Computed values

With HSE06, we obtain for triclinic lithium nickel borate (space group P-1) a calculated band-gap energy of 4.66 eV.